Task: estimate the TASK on r2SCAN+rVV10 geometries result for a polar Pca2_1 ZrO2(001) slab between the (110) faces of two molybdenum electrodes shorted together (8 cation planes thick, bcc Mo strained to fit the film, abrupt single-domain model, polarization counted from cubic fluorite, with 1 O added for each outermost cation at its top interface, at the bottom electrode) (remark: the same calculation in r2SCAN+rVV10 missed its lab check; includes any change in the interface's bonding).
Answer: n-type Schottky barrier for P away from the electrode relative to P toward it -0.01 eV